First-principles data

DFT (r2SCAN) gives InGaTeO6 (space group P321) a calculated E_g of 1.9 eV. r2SCAN+U gives the Sr5V3O13(0001) surface (space group P-3) a ΔE_H* (anion site) of 0.44 eV. DFT (r2SCAN) predicts that Cs2Zr6TiTa2C6Bi4 (space group R-3) (remark: the magnetic order is undecided) has a largest atomic magnetic moment of 0.05 Bohr magnetons, a saturation magnetization of 0.02 T and a modulus of the electron spin polarization P(E_F) of 5 %. r2SCAN+rVV10 predicts that InSb3S6 (space group Cmc21) has a volumetric mass density of 4.28 g/cm³, an E_hull (compound itself excluded from the hull) of 107 meV atom⁻¹ and a cohesive energy of 3.28 eV per atom.